Crystal; Space group; System; Theory; Remark; Isotropic hyperfine coupling constant of ¹⁷⁷Hf [MHz]; ¹⁷⁷Hf anisotropic hyperfine parameter b (A∥ = a + 2b) [MHz]
monoclinic HfO2; P21/c; La on Hf's site next to W on Hf's site, charge 0, spin 1/2, about C1 symmetry, nucleus: Hf with 7 O at 2.04 to 2.22 Å, 3.38 Å from the atom with the most spin; DD-PBE0 on HSE06 geometries; "hardly checked against measurements for such a metal; the isotropic part lacks core polarization"; 25.5; 0.84